Calculated properties

When trigonal BaSrZn6In intermetallic [P3m1] is calculated with SCAN+rVV10 (remark: doubtful: it includes the strain energy of another functional's geometry), the mixing enthalpy with respect to P-3m1 Sr2Zn6In and P-3m1 Ba2Zn6In is 6.878 meV per atom.